First-principles data

| Compound | System | Method | Remark | Result |
|---|---|---|---|---|
| bare Pt(111) | one impact of a neutral 6.8 eV Xe atom, incident at 45° from the normal, on a line that passes 1.34 Å from Pt at the top and 1.03 Å from Pt at the top, slab at 0 K, depths below the host's highest atom, negative above it | r2SCAN molecular dynamics | one trajectory, not a mean | E_kin,proj(t = 1.3 fs) 6.86 eV; E_kin,proj(t = 24 fs) 6.90 eV; E_kin,proj(t = 44.4 fs) 6.93 eV; E_kin,proj(t = 64.8 fs) 6.84 eV; E_kin,proj(t = 85.5 fs) 6.38 eV; E_kin,proj(t = 107.4 fs) 5.32 eV |
| rearranged form of amorphous SiO2 with F | one impact of a neutral 35 eV Ar atom, incident along the normal, on a line that passes 0.56 Å from F 1.4 Å below the top and 0.92 Å from Si 2.3 Å below the top, slab at 0 K, at the moment of the greatest force on the projectile | r2SCAN molecular dynamics | the total energy wasn't well conserved; one trajectory, not a mean; a learned potential made the glass | E_kin of the projectile 17.79 eV |
| bare W(100) | one impact of a neutral 15 eV He atom, incident along the normal, on a line that passes 1.08 Å from W at the top and 1.44 Å from W 1.5 Å below the top, slab at 0 K, depths below the host's highest atom, negative above it | r2SCAN molecular dynamics | one trajectory, not a mean | E_kin,proj(t = 16.4 fs) 9.42 eV; E_kin,proj(t = 19.9 fs) 5.58 eV; E_kin,proj(t = 28.6 fs) 1.78 eV; E_kin,proj(t = 32.7 fs) 8.73 eV; E_kin,proj(t = 41.2 fs) 12.21 eV; E_kin,proj(t = 46.5 fs) 12.30 eV |